When IrNi4 in I4/m is calculated with r2SCAN, the density of states N(E) averaged over approximately E_F ± 0.4 eV is 1.163 states/eV per atom, the spin polarization near the Fermi level is -41.77 % and the maximum atom-resolved spin moment is 0.792 μB.
We ran PBEsol on cubic HfMn₄Zn in F4̄3m, #216 and found that its density of states N(E) averaged over approximately E_F ± 0.4 eV is 1.231 states/eV per atom, its shear modulus (VRH average) is 82.26 GPa, its Young's modulus (Voigt–Reuss–Hill average) is 219.7 GPa, its elastic tensor component C11 is 321.5 GPa, its elastic tensor component C12 is 172.7 GPa and its elastic tensor component C44 is 87.95 GPa.
We ran r²SCAN-L on ω-titanium and found that its density of states N(E) averaged over approximately E_F ± 0.4 eV is 1.127 states/eV per atom.
We ran vdW-DF-C09 on TaCo3 in I4/mmm and found that its density of states N(E) averaged over approximately E_F ± 0.4 eV is 1.275 states/eV per atom.
When tetragonal Ni₃HgGa₂ in P4/mmm, #123 is calculated with r2SCAN, the density of states N(E) averaged over approximately E_F ± 0.4 eV is 0.468 states/eV per atom.
When orthorhombic TaNbRu₂Co₂Pt₂ in Pmmm, #47 (superlattice with a 1 + 1 repeat) is calculated with r2SCAN, the density of states N(E) averaged over approximately E_F ± 0.4 eV is 0.670 states/eV per atom.
We ran PBEsol on tetragonal RhAl₄ in I4/m, #87 (remark: doubtful: the average over energy may be far from the value at the Fermi level itself, and can even change the other way) and found that its density of states N(E) averaged over approximately E_F ± 0.4 eV is 0.387 states/eV per atom.
When CeIrSi in I41md is calculated with r²SCAN+rVV10, the density of states N(E) averaged over approximately E_F ± 0.4 eV is 2.046 states/eV per atom.
When monoclinic SrNiSn in C2/m, #12 is calculated with OFR2, the density of states N(E) averaged over approximately E_F ± 0.4 eV is 0.547 states/eV per atom.
When trigonal In₈BiSb in P3̄m1, #164 (superlattice with a 1 + 1 repeat) is calculated with WC+SOC (remark: doubtful: differences from other cells or methods may come from unequal k-meshes, smearings or other settings), the density of states N(E) averaged over approximately E_F ± 0.4 eV is 0.491 states/eV per atom.
When tetragonal Hf₂TaNbMn₄ in P4/mmm, #123 (superlattice with a 1 + 1 repeat) is calculated with LDA, the density of states N(E) averaged over approximately E_F ± 0.4 eV is 0.871 states/eV per atom and the maximum atom-resolved spin moment is 0.000 μB.
When TiNbAl2 in P4/mmm (1 + 1 superlattice) is calculated with PBEsol, the density of states N(E) averaged over approximately E_F ± 0.4 eV is 0.702 states/eV per atom, the shear modulus (VRH average) is 67.33 GPa, the Young's modulus (Voigt–Reuss–Hill average) is 173.6 GPa, the elastic tensor component C11 is 264.1 GPa, the elastic tensor component C12 is 54.24 GPa and the elastic tensor component C13 is 99.42 GPa.
We ran r2SCAN on cubic Cr₂Rh in Fd3̄m, #227 and found that its density of states N(E) averaged over approximately E_F ± 0.4 eV is 0.805 states/eV per atom.
When orthorhombic tantalum disilicide in Pnma, #62 is calculated with optB86b-vdW, the density of states N(E) averaged over approximately E_F ± 0.4 eV is 0.431 states/eV per atom.
When TaZn3 in P-6m2 is calculated with mBEEF, the density of states N(E) averaged over approximately E_F ± 0.4 eV is 0.504 states/eV per atom.
We ran HISS on PtPdNiGa in Pmmm and found that its density of states N(E) averaged over approximately E_F ± 0.4 eV is 0.181 states/eV per atom, its spin polarization near the Fermi level is -10.23 % and its maximum atom-resolved spin moment is 0.938 μB.
When tetragonal ZrNi₂Ge₂ in I4/mmm, #139 is calculated with r²SCAN-L, the density of states N(E) averaged over approximately E_F ± 0.4 eV is 0.652 states/eV per atom.
We ran PBEsol on Rh3Ir in I4/mmm and found that its density of states N(E) averaged over approximately E_F ± 0.4 eV is 1.207 states/eV per atom.
When tetragonal Ru₂Co₂Cu₂AlGa in P4mm, #99 (superlattice with a 2 + 2 repeat) is calculated with HSE06 (remark: doubtful: the cell isn't fully relaxed), the density of states N(E) averaged over approximately E_F ± 0.4 eV is 0.375 states/eV per atom, the spin polarization near the Fermi level is -38.45 % and the maximum atom-resolved spin moment is 1.883 μB.
When In8TeSeS2 in Pmm2 (1 + 1 superlattice) is calculated with OFR2 (remark: doubtful), the density of states N(E) averaged over approximately E_F ± 0.4 eV is 0.268 states/eV per atom.
When Co2Ni3Pt3Al4 in Pm (1 + 1 superlattice) is calculated with OFR2, the density of states N(E) averaged over approximately E_F ± 0.4 eV is 0.732 states/eV per atom, the spin polarization near the Fermi level is -27.18 % and the maximum atom-resolved spin moment is 1.272 μB.
We ran r²SCAN+SOC on trigonal AgLaPt₂Al₂ in P3̄m1, #164 and found that its density of states N(E) averaged over approximately E_F ± 0.4 eV is 0.433 states/eV per atom.
We ran LDA on cubic CaCuSb in F4̄3m, #216 and found that its density of states N(E) averaged over approximately E_F ± 0.4 eV is 0.078 states/eV per atom.
When hexagonal Sc₄ZrTiO₂ in P6̄m2, #187 (superlattice with a 1 + 1 repeat) is calculated with PBEsol, the density of states N(E) averaged over approximately E_F ± 0.4 eV is 0.912 states/eV per atom.
We ran HSE06 on tetragonal CaLiGa₃ in I4̄m2, #119 and found that its density of states N(E) averaged over approximately E_F ± 0.4 eV is 0.295 states/eV per atom.
We ran r2SCAN on tetragonal Pd₂AuZn in P4/mmm, #123 and found that its density of states N(E) averaged over approximately E_F ± 0.4 eV is 0.455 states/eV per atom.
When orthorhombic LaNiSnSi in Cmcm, #63 is calculated with HSE06, the density of states N(E) averaged over approximately E_F ± 0.4 eV is 0.297 states/eV per atom.
We ran LDA on orthorhombic Cu₄Ge₂Se₃S₃ in Pmm2, #25 (superlattice with a 1 + 1 repeat) and found that its density of states N(E) averaged over approximately E_F ± 0.4 eV is 0.191 states/eV per atom.
We ran MS-PBEl on rhombohedral HfTiC in R3m, #160 (superlattice with a 1 + 1 repeat) and found that its density of states N(E) averaged over approximately E_F ± 0.4 eV is 0.441 states/eV per atom.
When monoclinic TaNbCr₃Co in P2/c, #13 (superlattice with a 2 + 2 repeat) is calculated with PBEsol, the density of states N(E) averaged over approximately E_F ± 0.4 eV is 1.323 states/eV per atom, the spin polarization near the Fermi level is -0.42 % and the maximum atom-resolved spin moment is 0.318 μB.
When WBO4 in I-4 is calculated with rSCAN, the density of states N(E) averaged over approximately E_F ± 0.4 eV is 0.417 states/eV per atom.
When monoclinic CrTi₂HfC₄ in Cm, #8 is calculated with MS-B86bl, the density of states N(E) averaged over approximately E_F ± 0.4 eV is 0.297 states/eV per atom, the spin polarization near the Fermi level is 46.62 % and the maximum atom-resolved spin moment is 1.790 μB.